LaAu$_3$SiAl in P2/m, -1.5% strain applied along the [100] axis by PBEsol => electronic density of states near the Fermi level (within about 0.2 eV) 0.361 states/eV per atom, strain energy 1.879 meV/atom, uniaxial stress (tension positive) -2.052 GPa
intermetallic FeNi$_5$ in P$\bar{3}$m1 by r2SCAN => electronic density of states near the Fermi level (within about 0.2 eV) 1.171 states/eV per atom, spin polarization ratio near the Fermi energy -75.89 %, largest atomic spin magnetic moment 3.056 μ_B
Nb$_2$CO in P$\bar{6}$m2, P = 15 GPa by PBEsol => electronic density of states near the Fermi level (within about 0.2 eV) 0.128 states/eV per atom
gold zinc tin telluride (Au$_2$ZnSnTe$_4$) in I$\bar{4}$2m by PBEsol => electronic density of states near the Fermi level (within about 0.2 eV) 0.201 states/eV per atom